First-principles data

1. free-standing TiO2(101) thin film (rutile, P42/mnm, 6 cation layers), 3 adsorbed H2O per face in a 2×1 cell (50 Å²): r²SCAN+rVV10 (remark: not checked against measurements) diagonal component of the surface stress tensor along the 9.17 Å cell edge (tension positive) -0.52 N/m, surface stress f⊥ (perpendicular to the 9.17 Å cell edge, positive for tension) -0.44 N/m, magnitude of the surface shear stress along the 9.17 Å cell edge 0.09 N/m